Computed values

According to r2SCAN on HSE06 geometries, Al(Sn)-Ta(Sn) in cassiterite (tin(IV) oxide) (charge +1, spin 1/2, about Cs symmetry, nucleus: Al with 6 O at 1.91 to 2.11 Å, part of the defect, 2.03 Å from the atom with the most spin) has a ²⁷Al quadrupolar coupling constant of 4.62 MHz and a Voronoi spin population of the atom of -0.009 electrons.